Simulation summary

Calculations on the reaction [C4H9O3P]H* + RuO4 → [C4H9O3P]RuO3(OH)* at a full inhibitor layer of butylphosphonic acid (bound by BuPO3H2 → PC4H10O3* + ½ H2; 5.4 per nm²), less one molecule per cell, on clean Cu(111) (lateral cell area 1.48 nm², under 10 Pa of gas) with transition-state theory on r2SCAN+rVV10 (remark: not checked against measurements; from a constrained structure, not a true saddle; its electronic state is in doubt; the adsorbed precursor is ionized, so this holds only at about one per cell; the rate leaves out the wait in a deeper state, so may be far too fast; the reference layer relaxed to a lower form; the top may be a constrained point on the way into the layer; with estimated vibrations) yield an Arrhenius activation energy of the surface reaction starting from the adsorbed state at 250 °C of 0.53 eV, a log₁₀ of the Arrhenius prefactor for the surface reaction starting from the adsorbed state, in s⁻¹, at 250 °C of 12.1 and a log10 of the first-order rate constant for reaction of the adsorbed species, in s⁻¹, at 250 °C of 7.0.

Calculations on an O atom (bonded to 1 H at 0.97 Å, 2 Ga at 1.87 to 2.27 Å and 1 Zn at 2.17 Å; bonded to the added H; 5.0 Å into the amorphous InGaZnO4 from the interface) at interstitial H (charge +1; 5.0 Å into the amorphous InGaZnO4 from the interface) in a stack of model 2 of the amorphous SiO$_{2}$/amorphous InGaZnO$_{4}$ heterostructure with r2SCAN ΔSCF on HSE06 geometries (remark: atoms' shifts narrowly missed their lab check; one small model of the interface; includes a wider rearrangement of the stack) yield an O 1s binding energy shift relative to the average inside the defect-free amorphous InGaZnO$_{4}$ of 1.73 eV.

With scalar-relativistic LDA, we obtain for a neutral Te atom interacting with a neutral Hg atom in vacuum (lowest state found, referenced to the free atoms) (remark: not checked against measurements) an E$_{int}$ at R = 1.5 Å of 37.19 eV, an E$_{int}$ at R = 1.6 Å of 23.57 eV, an E$_{int}$ at R = 1.8 Å of 8.754 eV, an E$_{int}$ at R = 2 Å of 2.436 eV, an E$_{int}$ at R = 2.2 Å of -0.067 eV and an E$_{int}$ at R = 2.4 Å of -0.846 eV.

With PBEsol on HSE06 geometries, we obtain for the N self-interstitial in β-Si$_{3}$N$_{4}$ (charge 0, spin 1/2, about Cs symmetry, nucleus: Si with 5 N at 1.74 to 1.83 Å, 1.83 Å from the atom with the most spin) a site spin magnetisation (Voronoi-cell integration) of 0.004 electrons.

With r2SCAN-D4/SMD//B3LYP-D4 with 12 explicit outer waters, we obtain for the binding of the C$_{6}$H$_{4}$NO$_{2}$⁻ anion to [Co(H$_{2}$O)$_{6}$]²⁺ yielding [Co(C$_{6}$H$_{4}$NO$_{2}$)(H$_{2}$O)$_{4}$]⁺ + 2 H$_{2}$O in water (ligand, in any protonation state: picolinate) (remark: the same calculation in ωB97M-V/SMD missed its lab check; the method's mean absolute error on like measurements is 1.9 log units) a log10 K$_{assoc}$ at T = 25 °C of 11.3.

Calculations on the gas-phase dissociation SiCl2(NMe3) → SiCl(NMe3) + Cl with ωB97M-V//ωB97X-D3(BJ) (remark: not checked against measurements) yield a D_0 of 4.56 eV.

Calculations on NaCu4Sb2 (space group R-3m) (r2SCAN structure) with LAK + Boltzmann transport with a constant relaxation time (remark: the same calculation in r2SCAN missed its lab check on Hall coefficients for a constant mean free path; the mean Hall coefficient's sign depends on the scattering that is assumed; so anisotropic that a polycrystal's value can lie far from the mean; numerically unsure, as it hardly conducts in one direction) yield an initial slope dρ_H/dB of the ordinary Hall resistivity for B ∥ a at 295 K (negative if electron-like) of -2.08 ×10⁻¹⁰ m³/C, an ordinary Hall resistivity per unit field ρ$_{H}$/B at 295 K for weak B along c (negative for electron-like conduction) of 4.40 ×10⁻¹⁰ m³/C and a directional mean of the ordinary Hall coefficient for ω$_{cτ}$ ≪ 1 at 295 K (R$_{H}$ < 0 for electrons) of 0.077 ×10⁻¹⁰ m³/C.

With r2SCAN+rVV10, we obtain for ZrO$_{2}$ (Pca2₁) ((101) layer strained biaxially by +2%, no domain walls, long axis as 1 and polarization direction as 3, fluorite taken as the nonpolar reference) (remark: not checked against measurements) an elastic constant C$_{44}$ of 79 GPa, an elastic constant C$_{55}$ of 70 GPa and an elastic constant C$_{66}$ of 107 GPa.